Relaxed structures from a DFT study of Mo at the Σ5 (310)[001] symmetric tilt grain boundary in bcc W

They can include metastable forms and reference structures, such as a clean host or a free molecule. Learned potentials proposed many of the starting structures, and made any amorphous part.

A periodic cell (MoW129), relaxed in r2SCAN with the first 15 atoms held:
130
Lattice="7.9225 5.0106 0 -7.9225 5.0106 0 0 0 26.6772" pbc="T T T"
W -6.338 4.475 0
W -3.169 4.475 0
W 0 4.475 0
W 3.169 4.476 0
W 6.338 4.475 0
W 0.373 1.506 1.23
W -4.381 6.518 1.23
W -1.212 6.517 1.23
W 1.957 6.517 1.23
W 5.126 6.517 1.23
W -0.372 1.506 25.447
W -5.125 6.518 25.447
W -1.957 6.517 25.447
W 1.212 6.517 25.447
W 4.381 6.517 25.447
W -4.455 3.513 2.148
W -1.286 3.513 2.148
W 1.883 3.513 2.148
W 5.053 3.513 2.148
W 0.299 8.523 2.148
W -6.031 5.499 3.164
W -2.862 5.499 3.164
W 0.307 5.499 3.164
W 3.476 5.499 3.164
W 6.645 5.499 3.164
W -2.861 2.51 4.177
W 0.308 2.51 4.177
W 3.477 2.51 4.177
W -1.276 7.52 4.177
W 1.892 7.52 4.177
W -4.448 4.508 5.165
W -1.279 4.508 5.166
W 1.89 4.508 5.166
W 5.059 4.508 5.166
W 0.305 9.518 5.166
W -1.275 1.498 6.163
W 1.894 1.499 6.163
W -2.86 6.509 6.163
W 0.309 6.509 6.163
W 3.478 6.509 6.163
W -2.86 3.504 7.176
W 0.309 3.504 7.177
W 3.478 3.504 7.177
W -1.276 8.515 7.177
W 1.893 8.515 7.177
W 0.306 0.495 8.173
W -4.447 5.506 8.174
W -1.279 5.506 8.173
W 1.89 5.506 8.174
W 5.059 5.506 8.173
W -1.274 2.494 9.162
W 1.896 2.493 9.165
W -2.859 7.504 9.164
W 0.31 7.505 9.164
W 3.479 7.505 9.164
W -6.03 4.516 10.177
W -2.861 4.515 10.175
W 0.308 4.516 10.176
W 3.476 4.516 10.175
W 6.644 4.516 10.175
W 0.299 1.489 11.19
W -4.451 6.499 11.193
W -1.284 6.501 11.19
W 1.885 6.502 11.193
W 5.052 6.503 11.191
W -4.378 3.502 12.112
W -1.209 3.495 12.109
W 1.959 3.494 12.111
W 5.125 3.5 12.108
W 0.369 8.508 12.108
W -6.347 5.536 13.339
Mo -3.171 5.539 13.339
W 0.006 5.536 13.338
W 3.17 5.539 13.338
W 6.334 5.539 13.34
W -5.133 3.495 14.568
W -1.964 3.502 14.565
W 1.212 3.497 14.569
W 4.378 3.5 14.569
W -0.379 8.505 14.566
W -0.305 1.493 15.484
W -5.06 6.502 15.486
W -1.893 6.5 15.483
W 1.28 6.502 15.486
W 4.45 6.504 15.485
W -6.648 4.517 16.501
W -3.48 4.516 16.502
W -0.311 4.517 16.5
W 2.86 4.517 16.502
W 6.028 4.517 16.502
W -1.895 2.496 17.514
W 1.274 2.495 17.514
W -3.479 7.505 17.513
W -0.312 7.505 17.512
W 2.858 7.506 17.515
W -0.309 0.496 18.503
W -5.063 5.507 18.504
W -1.894 5.507 18.503
W 1.275 5.507 18.504
W 4.444 5.507 18.504
W -3.479 3.505 19.5
W -0.31 3.505 19.5
W 2.859 3.505 19.5
W -1.895 8.516 19.5
W 1.274 8.516 19.5
W -1.894 1.498 20.515
W 1.274 1.499 20.515
W -3.479 6.509 20.515
W -0.31 6.509 20.514
W 2.859 6.509 20.515
W -5.062 4.507 21.511
W -1.893 4.507 21.511
W 1.276 4.507 21.511
W 4.445 4.507 21.511
W -0.308 9.518 21.511
W -3.48 2.509 22.501
W -0.311 2.509 22.5
W 2.858 2.509 22.5
W -1.896 7.519 22.5
W 1.273 7.519 22.5
W -6.646 5.499 23.513
W -3.477 5.499 23.514
W -0.308 5.499 23.513
W 2.861 5.499 23.514
W 6.03 5.499 23.513
W -5.056 3.513 24.53
W -1.887 3.513 24.53
W 1.282 3.513 24.53
W 4.451 3.513 24.53
W -0.302 8.523 24.53

A periodic cell (MoW129), relaxed in r2SCAN with the first 15 atoms held:
130
Lattice="7.9225 5.0106 0 -7.9225 5.0106 0 0 0 26.6772" pbc="T T T"
W -6.338 4.475 0
W -3.169 4.475 0
W 0 4.475 0
W 3.169 4.476 0
W 6.338 4.475 0
W 0.373 1.506 1.23
W -4.381 6.518 1.23
W -1.212 6.517 1.23
W 1.957 6.517 1.23
W 5.126 6.517 1.23
W -0.372 1.506 25.447
W -5.125 6.518 25.447
W -1.957 6.517 25.447
W 1.212 6.517 25.447
W 4.381 6.517 25.447
W -4.456 3.513 2.148
W -1.287 3.513 2.148
W 1.882 3.513 2.148
W 5.052 3.513 2.148
W 0.298 8.523 2.149
W -6.033 5.498 3.164
W -2.864 5.498 3.164
W 0.305 5.498 3.164
W 3.474 5.498 3.164
W 6.643 5.498 3.164
W -2.863 2.509 4.177
W 0.306 2.509 4.178
W 3.474 2.509 4.177
W -1.279 7.52 4.177
W 1.89 7.52 4.178
W -4.451 4.507 5.166
W -1.282 4.507 5.166
W 1.887 4.507 5.166
W 5.056 4.507 5.166
W 0.303 9.518 5.166
W -1.279 1.498 6.164
W 1.89 1.498 6.163
W -2.863 6.508 6.163
W 0.306 6.508 6.163
W 3.475 6.508 6.164
W -2.864 3.503 7.177
W 0.305 3.503 7.178
W 3.474 3.503 7.178
W -1.28 8.514 7.178
W 1.889 8.514 7.177
W 0.3 0.494 8.175
W -4.452 5.505 8.174
W -1.284 5.506 8.174
W 1.886 5.505 8.175
W 5.055 5.504 8.175
W -1.28 2.493 9.164
W 1.89 2.493 9.165
W -2.865 7.503 9.164
W 0.304 7.503 9.164
W 3.474 7.502 9.163
W -6.036 4.515 10.176
W -2.867 4.515 10.176
W 0.301 4.515 10.177
W 3.473 4.511 10.181
W 6.638 4.513 10.178
W 0.292 1.488 11.191
W -4.461 6.499 11.193
W -1.295 6.503 11.194
W 1.878 6.499 11.189
W 5.047 6.499 11.191
W -4.389 3.493 12.107
W -1.221 3.495 12.108
W 1.947 3.496 12.109
Mo 5.126 3.496 12.113
W 0.37 8.507 12.107
W -6.34 5.538 13.338
W -3.171 5.528 13.338
W -0.003 5.539 13.337
W 3.16 5.544 13.343
W 6.334 5.537 13.338
W -5.122 3.498 14.57
W -1.952 3.496 14.57
W 1.214 3.497 14.569
W 4.388 3.5 14.557
W -0.367 8.51 14.569
W -0.3 1.491 15.484
W -5.051 6.505 15.482
W -1.884 6.504 15.481
W 1.285 6.503 15.485
W 4.454 6.503 15.485
W -6.642 4.518 16.502
W -3.473 4.518 16.502
W -0.304 4.518 16.502
W 2.866 4.516 16.497
W 6.033 4.516 16.5
W -1.891 2.495 17.514
W 1.279 2.496 17.513
W -3.475 7.506 17.511
W -0.306 7.506 17.514
W 2.863 7.506 17.514
W -0.305 0.497 18.503
W -5.058 5.508 18.502
W -1.89 5.508 18.502
W 1.28 5.508 18.503
W 4.448 5.507 18.503
W -3.475 3.506 19.5
W -0.306 3.506 19.5
W 2.863 3.506 19.499
W -1.891 8.516 19.499
W 1.278 8.517 19.5
W -1.891 1.499 20.514
W 1.278 1.499 20.514
W -3.476 6.51 20.514
W -0.307 6.51 20.514
W 2.862 6.51 20.514
W -5.059 4.508 21.511
W -1.89 4.508 21.511
W 1.279 4.508 21.511
W 4.448 4.508 21.511
W -0.306 9.518 21.511
W -3.478 2.509 22.5
W -0.309 2.509 22.5
W 2.86 2.509 22.5
W -1.894 7.52 22.5
W 1.276 7.52 22.5
W -6.644 5.499 23.513
W -3.475 5.499 23.513
W -0.307 5.499 23.513
W 2.862 5.499 23.513
W 6.031 5.499 23.513
W -5.055 3.513 24.53
W -1.886 3.513 24.53
W 1.283 3.513 24.53
W 4.453 3.513 24.53
W -0.301 8.524 24.53

A periodic cell (MoW129), relaxed in r2SCAN with the first 15 atoms held:
130
Lattice="7.9225 5.0106 0 -7.9225 5.0106 0 0 0 26.6772" pbc="T T T"
W -6.338 4.475 0
W -3.169 4.475 0
W 0 4.475 0
W 3.169 4.476 0
W 6.338 4.475 0
W 0.373 1.506 1.23
W -4.381 6.518 1.23
W -1.212 6.517 1.23
W 1.957 6.517 1.23
W 5.126 6.517 1.23
W -0.372 1.506 25.447
W -5.125 6.518 25.447
W -1.957 6.517 25.447
W 1.212 6.517 25.447
W 4.381 6.517 25.447
W -4.455 3.513 2.149
W -1.286 3.513 2.149
W 1.883 3.513 2.148
W 5.052 3.513 2.148
W 0.299 8.524 2.148
W -6.031 5.499 3.164
W -2.863 5.499 3.164
W 0.307 5.499 3.164
W 3.476 5.499 3.164
W 6.644 5.499 3.164
W -2.862 2.51 4.177
W 0.307 2.51 4.177
W 3.476 2.51 4.177
W -1.277 7.52 4.177
W 1.892 7.52 4.177
W -4.449 4.508 5.166
W -1.28 4.508 5.166
W 1.889 4.508 5.166
W 5.058 4.508 5.166
W 0.304 9.518 5.166
W -1.276 1.499 6.163
W 1.893 1.498 6.163
W -2.861 6.509 6.163
W 0.308 6.509 6.163
W 3.477 6.509 6.163
W -2.861 3.505 7.177
W 0.308 3.505 7.177
W 3.477 3.504 7.178
W -1.277 8.515 7.178
W 1.892 8.515 7.177
W 0.304 0.496 8.174
W -4.449 5.507 8.175
W -1.28 5.507 8.174
W 1.888 5.506 8.174
W 5.058 5.506 8.174
W -1.276 2.496 9.163
W 1.892 2.495 9.164
W -2.86 7.504 9.164
W 0.308 7.504 9.165
W 3.478 7.505 9.163
W -6.033 4.515 10.174
W -2.862 4.518 10.178
W 0.305 4.516 10.177
W 3.475 4.514 10.175
W 6.643 4.516 10.175
W 0.297 1.49 11.191
W -4.458 6.5 11.192
Mo -1.286 6.502 11.191
W 1.883 6.5 11.19
W 5.051 6.5 11.191
W -4.383 3.497 12.107
W -1.213 3.496 12.11
W 1.954 3.498 12.108
W 5.126 3.49 12.107
W 0.373 8.508 12.107
W -6.343 5.535 13.339
W -3.182 5.533 13.348
W -0.003 5.541 13.335
W 3.167 5.538 13.337
W 6.334 5.534 13.337
W -5.126 3.494 14.568
W -1.958 3.497 14.568
W 1.208 3.501 14.565
W 4.38 3.499 14.565
W -0.374 8.505 14.564
W -0.303 1.491 15.484
W -5.057 6.502 15.484
W -1.888 6.502 15.483
W 1.281 6.501 15.484
W 4.451 6.502 15.485
W -6.646 4.516 16.501
W -3.477 4.516 16.502
W -0.309 4.516 16.501
W 2.861 4.516 16.5
W 6.03 4.516 16.5
W -1.894 2.494 17.514
W 1.275 2.495 17.513
W -3.479 7.505 17.513
W -0.31 7.505 17.513
W 2.859 7.505 17.514
W -0.308 0.496 18.503
W -5.062 5.506 18.503
W -1.893 5.507 18.503
W 1.276 5.506 18.503
W 4.445 5.506 18.503
W -3.478 3.505 19.5
W -0.309 3.505 19.5
W 2.86 3.505 19.5
W -1.893 8.515 19.499
W 1.275 8.515 19.499
W -1.894 1.498 20.514
W 1.275 1.498 20.514
W -3.478 6.509 20.514
W -0.309 6.509 20.514
W 2.86 6.509 20.514
W -5.061 4.507 21.511
W -1.892 4.507 21.511
W 1.277 4.507 21.511
W 4.446 4.507 21.511
W -0.308 9.518 21.511
W -3.48 2.509 22.5
W -0.31 2.509 22.5
W 2.858 2.509 22.5
W -1.895 7.519 22.5
W 1.274 7.519 22.5
W -6.645 5.499 23.513
W -3.477 5.499 23.513
W -0.308 5.499 23.513
W 2.861 5.499 23.513
W 6.03 5.499 23.513
W -5.055 3.513 24.53
W -1.886 3.513 24.53
W 1.283 3.513 24.53
W 4.452 3.513 24.53
W -0.302 8.523 24.53

A periodic cell (MoW129), relaxed in r2SCAN with the first 15 atoms held:
130
Lattice="7.9225 5.0106 0 -7.9225 5.0106 0 0 0 26.6772" pbc="T T T"
W -6.338 4.475 0
W -3.169 4.475 0
W 0 4.475 0
W 3.169 4.476 0
W 6.338 4.475 0
W 0.373 1.506 1.23
W -4.381 6.518 1.23
W -1.212 6.517 1.23
W 1.957 6.517 1.23
W 5.126 6.517 1.23
W -0.372 1.506 25.447
W -5.125 6.518 25.447
W -1.957 6.517 25.447
W 1.212 6.517 25.447
W 4.381 6.517 25.447
W -4.455 3.513 2.148
W -1.287 3.513 2.148
W 1.882 3.513 2.148
W 5.051 3.513 2.148
W 0.298 8.523 2.148
W -6.032 5.499 3.164
W -2.864 5.499 3.163
W 0.305 5.499 3.164
W 3.474 5.499 3.164
W 6.644 5.499 3.164
W -2.863 2.509 4.177
W 0.306 2.51 4.177
W 3.474 2.51 4.177
W -1.279 7.52 4.177
W 1.891 7.52 4.177
W -4.451 4.507 5.166
W -1.282 4.508 5.165
W 1.887 4.508 5.165
W 5.056 4.507 5.165
W 0.303 9.518 5.165
W -1.278 1.498 6.163
W 1.89 1.498 6.163
W -2.863 6.509 6.162
W 0.306 6.509 6.163
W 3.476 6.509 6.163
W -2.864 3.505 7.176
W 0.305 3.504 7.176
W 3.474 3.505 7.178
W -1.28 8.515 7.176
W 1.889 8.515 7.177
W 0.3 0.494 8.175
W -4.452 5.507 8.174
W -1.283 5.507 8.173
W 1.885 5.507 8.174
W 5.055 5.505 8.174
W -1.28 2.494 9.162
W 1.889 2.493 9.162
W -2.863 7.505 9.163
W 0.304 7.506 9.164
W 3.474 7.504 9.162
W -6.036 4.516 10.174
W -2.867 4.515 10.175
W 0.301 4.515 10.175
W 3.469 4.516 10.174
Mo 6.639 4.515 10.175
W 0.293 1.489 11.19
W -4.459 6.501 11.191
W -1.291 6.499 11.19
W 1.877 6.501 11.191
W 5.048 6.5 11.19
W -4.388 3.495 12.107
W -1.219 3.495 12.107
W 1.949 3.495 12.107
W 5.122 3.5 12.102
W 0.364 8.508 12.106
W -6.34 5.535 13.337
W -3.17 5.536 13.337
W -0.001 5.537 13.338
W 3.167 5.537 13.337
W 6.336 5.536 13.338
W -5.122 3.496 14.569
W -1.953 3.497 14.569
W 1.216 3.497 14.569
W 4.386 3.496 14.564
W -0.369 8.506 14.567
W -0.299 1.491 15.485
W -5.052 6.502 15.484
W -1.884 6.502 15.484
W 1.285 6.501 15.485
W 4.454 6.502 15.484
W -6.642 4.516 16.501
W -3.473 4.516 16.501
W -0.304 4.516 16.502
W 2.865 4.516 16.501
W 6.033 4.516 16.501
W -1.891 2.494 17.515
W 1.278 2.495 17.514
W -3.475 7.505 17.513
W -0.306 7.505 17.514
W 2.863 7.505 17.514
W -0.305 0.496 18.503
W -5.059 5.507 18.503
W -1.89 5.507 18.503
W 1.279 5.506 18.503
W 4.448 5.506 18.503
W -3.475 3.505 19.5
W -0.306 3.505 19.5
W 2.863 3.505 19.5
W -1.891 8.515 19.5
W 1.278 8.516 19.5
W -1.891 1.498 20.515
W 1.278 1.498 20.515
W -3.476 6.509 20.514
W -0.307 6.509 20.515
W 2.862 6.509 20.515
W -5.059 4.507 21.511
W -1.89 4.507 21.511
W 1.279 4.507 21.511
W 4.448 4.507 21.511
W -0.306 9.518 21.511
W -3.478 2.509 22.5
W -0.309 2.509 22.5
W 2.86 2.509 22.5
W -1.893 7.519 22.5
W 1.276 7.519 22.5
W -6.644 5.499 23.513
W -3.476 5.499 23.513
W -0.307 5.499 23.513
W 2.862 5.499 23.513
W 6.031 5.499 23.513
W -5.055 3.513 24.53
W -1.886 3.513 24.53
W 1.283 3.513 24.53
W 4.452 3.513 24.53
W -0.301 8.523 24.53

A slab (MoW129), relaxed in r2SCAN with the first 15 atoms held:
130
Lattice="7.9225 5.0106 0 -7.9225 5.0106 0 0 0 37.97" pbc="T T F"
W -0.352 1.51 18.25
W -5.105 6.521 18.25
W -1.937 6.521 18.25
W 1.232 6.521 18.25
W 4.401 6.521 18.25
W -6.332 4.482 19.484
W -3.163 4.482 19.484
W 0.006 4.482 19.484
W 3.174 4.482 19.484
W 6.343 4.482 19.484
W 0.369 1.511 20.71
W -4.384 6.522 20.71
W -1.216 6.522 20.71
W 1.953 6.522 20.71
W 5.122 6.522 20.71
W -6.623 5.443 6.496
W -3.454 5.443 6.496
W -0.285 5.443 6.496
W 2.884 5.443 6.496
W 6.053 5.443 6.496
W -5.041 3.559 7.308
W -1.873 3.559 7.309
W 1.296 3.559 7.308
W 4.465 3.559 7.308
W -0.288 8.569 7.308
W -0.287 1.518 8.281
W -5.04 6.529 8.281
W -1.871 6.529 8.281
W 1.298 6.529 8.281
W 4.467 6.529 8.281
W -6.623 4.506 9.32
W -3.454 4.506 9.32
W -0.285 4.506 9.32
W 2.884 4.506 9.32
W 6.053 4.506 9.32
W -1.87 2.497 10.306
W 1.299 2.498 10.306
W -3.454 7.508 10.306
W -0.285 7.508 10.306
W 2.884 7.508 10.306
W -0.289 0.504 11.31
W -5.042 5.514 11.309
W -1.873 5.514 11.31
W 1.296 5.514 11.309
W 4.465 5.514 11.31
W -3.461 3.514 12.31
W -0.292 3.514 12.31
W 2.877 3.514 12.31
W -1.877 8.525 12.31
W 1.292 8.525 12.31
W -1.871 1.508 13.316
W 1.298 1.508 13.316
W -3.455 6.519 13.316
W -0.286 6.519 13.316
W 2.883 6.519 13.316
W -5.039 4.517 14.317
W -1.87 4.517 14.317
W 1.299 4.517 14.317
W 4.468 4.517 14.317
W -0.286 9.528 14.317
W -3.46 2.519 15.304
W -0.291 2.519 15.304
W 2.878 2.519 15.304
W -1.875 7.529 15.304
W 1.294 7.529 15.304
W -6.628 5.506 16.316
W -3.459 5.506 16.316
W -0.29 5.506 16.316
W 2.879 5.506 16.316
W 6.048 5.506 16.316
W -5.038 3.518 17.337
W -1.869 3.518 17.337
W 1.3 3.518 17.337
W 4.469 3.518 17.337
W -0.285 8.529 17.337
W -4.455 3.519 21.631
W -1.287 3.519 21.631
W 1.883 3.519 21.632
W 5.052 3.519 21.632
W 0.298 8.53 21.632
W 3.471 5.506 22.65
W 6.64 5.506 22.65
W -6.036 5.506 22.65
W -2.867 5.506 22.65
W 0.302 5.506 22.65
W -2.866 2.517 23.66
W 0.303 2.517 23.659
W 3.472 2.517 23.659
W -1.281 7.528 23.659
W 1.888 7.528 23.659
W -4.453 4.514 24.65
W -1.284 4.514 24.65
W 1.885 4.514 24.651
W 5.054 4.514 24.651
W 0.3 9.525 24.651
W -1.285 1.506 25.648
W 1.883 1.506 25.647
W -2.869 6.516 25.647
W 0.3 6.517 25.647
W 3.469 6.516 25.648
W -2.866 3.508 26.656
W 0.304 3.507 26.655
W 3.473 3.508 26.657
W -1.281 8.518 26.657
W 1.887 8.518 26.655
W 0.302 0.491 27.659
W -4.449 5.502 27.656
W -1.281 5.502 27.657
W 1.89 5.501 27.659
W 5.057 5.499 27.662
W -1.283 2.497 28.64
W 1.887 2.5 28.641
W -2.866 7.509 28.643
W 0.302 7.51 28.642
W 3.473 7.508 28.64
W -6.04 4.521 29.68
W -2.87 4.524 29.682
W 0.301 4.521 29.681
W 3.472 4.517 29.688
W 6.634 4.517 29.689
W 0.294 1.545 30.653
W -4.456 6.57 30.656
W -1.285 6.571 30.656
W 1.888 6.556 30.653
W 5.052 6.566 30.654
W -4.445 3.435 31.464
W -1.287 3.435 31.464
W 1.871 3.441 31.462
Mo 5.057 3.408 31.493
W 0.321 8.452 31.462

A slab (MoW130), relaxed in r2SCAN with the first 15 atoms held:
131
Lattice="7.9225 5.0106 0 -7.9225 5.0106 0 0 0 37.97" pbc="T T F"
W -0.352 1.51 18.25
W -5.105 6.521 18.25
W -1.937 6.521 18.25
W 1.232 6.521 18.25
W 4.401 6.521 18.25
W -6.332 4.482 19.484
W -3.163 4.482 19.484
W 0.006 4.482 19.484
W 3.174 4.482 19.484
W 6.343 4.482 19.484
W 0.369 1.511 20.71
W -4.384 6.522 20.71
W -1.216 6.522 20.71
W 1.953 6.522 20.71
W 5.122 6.522 20.71
W -6.629 5.439 6.496
W -3.46 5.439 6.496
W -0.291 5.439 6.496
W 2.878 5.439 6.495
W 6.047 5.439 6.496
W -5.047 3.554 7.308
W -1.878 3.554 7.308
W 1.291 3.554 7.308
W 4.46 3.554 7.308
W -0.293 8.565 7.308
W -0.292 1.514 8.281
W -5.045 6.524 8.281
W -1.876 6.524 8.281
W 1.293 6.524 8.281
W 4.462 6.524 8.281
W -6.628 4.502 9.32
W -3.459 4.502 9.32
W -0.29 4.502 9.32
W 2.879 4.502 9.32
W 6.048 4.502 9.32
W -1.874 2.493 10.306
W 1.295 2.494 10.306
W -3.459 7.504 10.306
W -0.29 7.504 10.306
W 2.879 7.504 10.306
W -0.293 0.5 11.309
W -5.047 5.511 11.309
W -1.878 5.511 11.309
W 1.291 5.511 11.309
W 4.46 5.511 11.309
W -3.465 3.511 12.31
W -0.296 3.511 12.31
W 2.873 3.511 12.31
W -1.88 8.521 12.31
W 1.289 8.521 12.31
W -1.874 1.505 13.316
W 1.295 1.505 13.316
W -3.458 6.516 13.316
W -0.29 6.516 13.316
W 2.879 6.516 13.316
W -5.042 4.515 14.317
W -1.873 4.515 14.317
W 1.296 4.515 14.317
W 4.465 4.515 14.317
W -0.289 9.525 14.317
W -3.462 2.517 15.304
W -0.293 2.517 15.304
W 2.876 2.517 15.304
W -1.878 7.527 15.304
W 1.292 7.527 15.303
W -6.629 5.504 16.316
W -3.461 5.505 16.316
W -0.292 5.504 16.316
W 2.878 5.505 16.316
W 6.047 5.505 16.316
W -5.04 3.518 17.337
W -1.871 3.518 17.337
W 1.298 3.517 17.336
W 4.467 3.518 17.337
W -0.286 8.528 17.336
W -4.454 3.518 21.631
W -1.286 3.518 21.629
W 1.883 3.519 21.634
W 5.053 3.518 21.629
W 0.299 8.528 21.631
W -2.865 5.504 22.646
W 0.303 5.503 22.65
W 3.472 5.503 22.65
W 6.641 5.505 22.646
W -6.034 5.504 22.652
W -2.866 2.516 23.663
W 0.304 2.514 23.658
W 3.473 2.514 23.659
W -1.281 7.526 23.663
W 1.888 7.523 23.656
W -1.285 4.509 24.647
W 5.055 4.508 24.647
W -4.455 4.512 24.65
W 1.885 4.513 24.657
W 0.303 9.523 24.65
W -1.283 1.5 25.641
W -2.869 6.511 25.641
W 0.3 6.516 25.649
W 3.47 6.515 25.649
W 1.885 1.506 25.651
W 1.889 8.516 26.646
W -2.863 3.505 26.664
W 0.305 3.506 26.658
W 3.474 3.506 26.658
W -1.28 8.516 26.664
W -1.275 5.497 27.645
W 5.054 5.498 27.645
W 0.297 0.498 27.659
W -4.44 5.509 27.659
W 1.89 5.501 27.667
W -1.287 2.49 28.629
W -2.86 7.501 28.628
W 1.888 2.503 28.66
W 0.299 7.501 28.656
W 3.478 7.5 28.657
W -6.037 4.5 29.621
W -2.856 4.525 29.68
W 0.291 4.506 29.683
W 3.481 4.505 29.683
W 6.627 4.524 29.679
W -1.287 6.558 30.635
W 5.058 6.561 30.634
W 0.317 1.497 30.712
W -4.466 6.508 30.715
W 1.886 6.521 30.684
W -1.304 3.405 31.48
W 5.083 3.404 31.478
W -4.495 3.549 31.522
W 1.888 3.592 31.482
W 0.348 8.56 31.522
Mo -6.035 5.417 32.458

A slab (MoW129), relaxed in r2SCAN with the first 15 atoms held:
130
Lattice="7.9225 5.0106 0 -7.9225 5.0106 0 0 0 37.97" pbc="T T F"
W -0.352 1.51 18.25
W -5.105 6.521 18.25
W -1.937 6.521 18.25
W 1.232 6.521 18.25
W 4.401 6.521 18.25
W -6.332 4.482 19.484
W -3.163 4.482 19.484
W 0.006 4.482 19.484
W 3.174 4.482 19.484
W 6.343 4.482 19.484
W 0.369 1.511 20.71
W -4.384 6.522 20.71
W -1.216 6.522 20.71
W 1.953 6.522 20.71
W 5.122 6.522 20.71
W -6.626 5.44 6.507
W -3.455 5.44 6.507
W 2.882 5.426 6.494
W -0.284 5.454 6.498
W 6.048 5.454 6.498
Mo -5.043 3.572 7.286
W -1.866 3.557 7.314
W 1.295 3.557 7.311
W 4.464 3.557 7.311
W -0.298 8.567 7.314
W -0.288 1.518 8.284
W -5.041 6.529 8.288
W -1.872 6.529 8.284
W 1.299 6.528 8.279
W 4.463 6.529 8.279
W -6.624 4.505 9.318
W -3.455 4.505 9.318
W -0.286 4.508 9.32
W 2.883 4.506 9.321
W 6.051 4.507 9.321
W -1.872 2.498 10.307
W 1.298 2.497 10.308
W -3.455 7.508 10.308
W -0.285 7.509 10.307
W 2.883 7.509 10.302
W -0.29 0.504 11.31
W -5.043 5.513 11.308
W -1.874 5.514 11.31
W 1.295 5.514 11.31
W 4.463 5.515 11.31
W -3.462 3.514 12.309
W -0.293 3.514 12.31
W 2.876 3.514 12.311
W -1.877 8.525 12.31
W 1.292 8.524 12.31
W -1.872 1.508 13.316
W 1.297 1.508 13.316
W -3.456 6.518 13.316
W -0.287 6.519 13.316
W 2.882 6.519 13.315
W -5.04 4.517 14.317
W -1.871 4.517 14.317
W 1.298 4.517 14.317
W 4.467 4.517 14.317
W -0.287 9.528 14.317
W -3.46 2.519 15.304
W -0.291 2.519 15.304
W 2.878 2.518 15.304
W -1.876 7.529 15.304
W 1.293 7.529 15.304
W -6.628 5.506 16.316
W -3.459 5.506 16.316
W -0.29 5.506 16.316
W 2.879 5.506 16.315
W 6.048 5.506 16.316
W -5.039 3.518 17.337
W -1.87 3.518 17.336
W 1.299 3.518 17.337
W 4.468 3.518 17.337
W -0.285 8.529 17.336
W -4.455 3.519 21.632
W -1.286 3.519 21.631
W 1.883 3.519 21.632
W 5.052 3.519 21.632
W 0.298 8.53 21.632
W -6.036 5.506 22.65
W -2.867 5.506 22.65
W 0.302 5.506 22.65
W 3.471 5.506 22.65
W 6.64 5.506 22.65
W -2.866 2.517 23.659
W 0.303 2.517 23.659
W 3.472 2.517 23.659
W -1.281 7.528 23.659
W 1.888 7.528 23.659
W -4.453 4.513 24.65
W -1.284 4.513 24.651
W 1.885 4.513 24.651
W 5.054 4.513 24.65
W 0.3 9.524 24.65
W -1.285 1.506 25.647
W 1.884 1.506 25.647
W -2.869 6.516 25.647
W 0.299 6.516 25.647
W 3.468 6.516 25.647
W -2.866 3.508 26.656
W 0.303 3.508 26.656
W 3.472 3.508 26.656
W -1.281 8.518 26.656
W 1.888 8.518 26.656
W 0.304 0.491 27.658
W -4.45 5.501 27.658
W -1.281 5.501 27.658
W 1.888 5.501 27.658
W 5.057 5.501 27.658
W -1.282 2.498 28.642
W 1.887 2.498 28.642
W -2.866 7.509 28.642
W 0.303 7.509 28.642
W 3.472 7.509 28.642
W -6.039 4.521 29.683
W -2.87 4.521 29.683
W 0.299 4.521 29.683
W 3.468 4.521 29.683
W 6.637 4.521 29.683
W 0.299 1.551 30.657
W -4.455 6.562 30.657
W -1.286 6.562 30.658
W 1.883 6.562 30.658
W 5.052 6.562 30.658
W -4.45 3.435 31.467
W -1.282 3.435 31.467
W 1.887 3.436 31.467
W 5.056 3.435 31.467
W 0.303 8.446 31.467
